First-principles data

We ran r²SCAN on CaPd7Te2 in I4/mmm, No. 139 and found that its mean Bader basin volume (Ca) is 11.6 Å³, its mean Bader basin volume (Pd) is 19.3 Å³ and its mean Bader basin volume (Te) is 20.4 Å³.
We ran r²SCAN on AlO24P6Ta3 in R3, No. 146 and found that its mean electron mass is 6.30 electron masses.